gaseous Si(OSiH3), name: (siloxo)silicon
functional: r2SCAN-D4//ωB97X-D3(BJ)
remark: not checked against measurements
vertical ionization energy: 6.87 eV
adiabatic ionization energy: 6.42 eV
vertical electron affinity: 0.75 eV
adiabatic electron affinity: 0.97 eV
anion vertical detachment energy: 1.18 eV

amorphous InGaZnO4 generated with a cooling rate of 3 K/ps, In atom (bonded to 6 O; 2.74 Å from the defect) at interstitial H (charge +1; as a hydroxyl; nearest metals Zn at 2.3 Å, In at 2.7 Å, In at 2.7 Å, In at 2.8 Å and Zn at 3.0 Å)
functional: LAK on r2SCAN geometries
remark: such values missed their lab check, which had only other elements; a learned potential made the glass
quadrupole coupling C_Q of ¹¹⁵In: 122 MHz

amorphous SiO2 surface with an OH density of 4.1 nm⁻², HfCl4 adsorbed on a full inhibitor layer of butyl(dimethylamino)dimethylsilane (bound by SiMe2(nBu)(NMe2) + H* → SiC6H15* + C2H7N; 2.1 per nm²), less one molecule per cell,, 1.45 nm² cell
functional: transition-state theory on rev-vdW-DF2//r2SCAN+rVV10
remark: not checked against measurements; one patch of a glass that a learned potential made; the slab has a lower form; with estimated vibrations
Arrhenius activation energy of molecular desorption (250 °C): 0.77 eV
log10 of the rate constant of molecular desorption in s⁻¹ (150 °C): 8.5
log10 of the rate constant of molecular desorption in s⁻¹ (250 °C): 10.3
log10 of the rate constant of molecular desorption in s⁻¹ (350 °C): 11.5

the gas-phase reaction HfI4 + Si(NH2)3 → HfI3 + SiI(NH2)3, second reactant: a molecular model of a K centre, which is a threefold Si with an unpaired electron; surface modeled: silicon nitride
functional: ωB97X-D3(BJ)
remark: another of the model's groups binds in the highest saddle, which may lie too low
activation entropy at 298 K and 1 bar (from separated reactants, doublet path): -192.1 J/(mol K)
zero-point contribution to the activation enthalpy (from separated reactants, doublet path): 10.2 kJ/mol

clean Mo(110), surface Mo atom (bonded to 10 Mo, and to N of the adsorbate; 0.1 Å above the adsorbate-free surface's top heavy atom; one of 4 alike) beside the adsorbed product of the step Ti(NMe2)4 → Ti(NMe2)3* + NMe2*, coverage 0.89 per nm²
functional: PBEsol ΔSCF on r2SCAN+rVV10 geometries
remark: its lab check passed, but had no case like this; the product may have lower forms
core-level Mo 3d5/2 binding energy (from the Fermi level, calibrated to one measured line): 227.74 eV
core-level Mo 3d5/2 binding-energy shift (relative to the substrate's own line): -0.15 eV

a-In–Ga–Zn–O with cation ratio In:Ga:Zn = 5:1:6, In atom (bonded to 5 O and 1 H; to 6 O without the defect; 1.84 Å from the defect) at an O vacancy holding one H (charge -1; as H on metal; the missing O was bonded to 1 In and 3 Zn; nearest metals Zn at 1.6 Å, Zn at 1.8 Å, In at 2.0 Å, Zn at 2.2 Å and Zn at 3.1 Å)
functional: LAK on r2SCAN geometries
remark: such values missed their lab check, which had only other elements; a learned potential made the glass; it may ionize in a larger cell; metals trap two of the electrons, and in HSE06 such forms are almost never as stable as charge +1
quadrupole coupling C_Q of ¹¹⁵In: 115 MHz

amorphous Si3N4 with 4.3 NH2 and 4.3 NH per nm², reaction N-H* + Hf(NMe2)4 → N-Hf(NMe2)3* + HNMe2 (Hf(NMe2)4 = tetrakis(dimethylamido)hafnium) at a full inhibitor layer of methanesulfonic acid (bound by MeSO3H + NH2* → CH3SO3* + NH3; 3.4 per nm²), less one molecule per cell,, 1.16 nm² cell, gas at 10 Pa
functional: transition-state theory on rev-vdW-DF2//r2SCAN+rVV10
remark: not checked against measurements; its edge-sharing tetrahedra may be unusually reactive; one patch of a glass that a learned potential made; the slab has a lower form; with estimated vibrations
log10 of the net rate per site in s⁻¹, ignoring competing reactions (150 °C): -15.8
log10 of the net rate per site in s⁻¹, ignoring competing reactions (250 °C): -14.2
log10 of the net rate per site in s⁻¹, ignoring competing reactions (350 °C): -13.2

zinc-blende phase of GaN in which zinc substitutes for 2.08% of the cations and oxygen for 2.08% of the anions, stress-free, one quasi-random Ga47ZnN47O cell
functional: r²SCAN
remark: the same calculation in HSE06 missed its lab check
theoretical band gap (counting any defect levels): 2.06 eV

gas-phase reaction SiCl2(CH3)2 → SiCl(CH2)(CH3) + HCl
functional: ωB97M(2)//PBE0-D3(BJ)
remark: the same calculation in ωB97M-V missed its lab check on main-group barriers; the saddle lies below the separated products
activation enthalpy at 298 K (one step): 329.3 kJ/mol

•O=Hf2 center near the interface of a-HfO2 with single-layer WSe2, 1.5 Å into the amorphous HfO2 from interface 1, total charge 0, reaction: O-H + H′2 → O-H′ + HH′
functional: RPBE
remark: one path at one site in one model; not checked against measurements
energy of the initial state relative to the neutral passivated site alone and H2 in the gas: 0.37 eV
energy of the transition state relative to the neutral passivated site alone and H2 in the gas: 3.88 eV
energy of the final state relative to the neutral passivated site alone and H2 in the gas: 0.42 eV

conversion of surface-bound cyclo[C(CC)CCC(CH)CHCH] to cyclo[C(C)CCC(CC)CHCH] by O adatoms, with OH* as co-product, on Ru(10-15)
functional: r2SCAN+rVV10//rev-vdW-DF2
remark: the same calculation in rev-vdW-DF2 missed its lab check
activation barrier from the separately adsorbed reactants: 1.88 eV

Cl_O in amorphous In-Zn oxide (In:Zn = 5:1), at an O site originally bonded to In at 2.04 Å, In at 2.07 Å, In at 2.11 Å
functional: HSE06
remark: a learned potential made the glass; not checked against measurements; one site in one model
reaction energy of filling the O vacancy (negative if favourable) (from ½Cl2, charge 0 when empty and +1 when filled, Fermi level at the conduction band minimum): -1.91 eV
reaction energy of filling the O vacancy (negative if favourable) (from ½Cl2, charge +2 when empty and +1 when filled, Fermi level at the conduction band minimum): -1.73 eV

pristine (010) facet of Pnma NiSi (smallest lattice constant b), surface Si atom (bonded to 4 Ni and Si, and to N of the adsorbate; level with the adsorbate-free surface's top heavy atom; one of 2 alike) beside intact adsorbed benzotriazole, coverage 0.89 per nm²
functional: r2SCAN on r2SCAN+rVV10 geometries
remark: the thin slab distorts; the surface is metastable, as it has a lower form
Bader charge of Si (ground state): 0.95 e
Bader charge of Si (with the core hole, counting its charge): 0.27 e
range of the initial-state Si 2p3/2 shifts over the like atoms (highest less lowest): 0.12 eV

unsupported (010) nanosheet comprising 6 cationic layers of antipolar Pbca-Hf0.5Zr0.5O2, indexed on a 10.0 × 5.2 × 5.1 Å cell, Hf and Zr in alternate planes, with 5 H2O taken up on each face per 51 Å² cell
functional: r2SCAN+rVV10
remark: not checked against measurements; some molecules are loosely bound and turn easily; sensitive to the arrangement of H
mean cation Bader charge in cation layer 1 (counted from the face with the higher vacuum level): 2.69 e
mean cation Bader charge in cation layer 2 (counted from the face with the higher vacuum level): 2.67 e
mean cation Bader charge in cation layer 3 (counted from the face with the higher vacuum level): 2.67 e
mean cation Bader charge in cation layer 4 (counted from the face with the higher vacuum level): 2.67 e
mean cation Bader charge in cation layer 5 (counted from the face with the higher vacuum level): 2.67 e
mean cation Bader charge in cation layer 6 (counted from the face with the higher vacuum level): 2.69 e

substitutional Nb_Zr defect at the (010) 180° domain wall of Pca2_1 ZrO2, with the tetragonal pattern reversed and the polar layers in register, which is locally Pbca, charge +1, defect at (0, 0, 0) of the non-polar parent's cell, one defect per 54 Å² of wall
functional: HSE06 on r2SCAN+rVV10 geometries
remark: not checked against measurements; uncorrected for its images' field, which can attract the wall
binding energy to the wall (positive if they attract): -0.008 eV
size of its energy difference between the two domains: 0.001 eV

titanium(III) nitride [No. 225], freestanding 1.1 nm thick membrane with (111) surface orientation, made, 9 atomic layers, both faces Ti-terminated, 300 K, current along [10-1]
functional: PBEsol on rescaled r2SCAN geometries
remark: not checked against measurements
ballistic conductance per width (Fermi level shifted by -0.2 eV): 7.23 G₀/nm
ballistic conductance per width (Fermi level shifted by -0.1 eV): 8.46 G₀/nm
ballistic conductance per width (Fermi level shifted by +0.1 eV): 10.3 G₀/nm
ballistic conductance per width (Fermi level shifted by +0.2 eV): 10.3 G₀/nm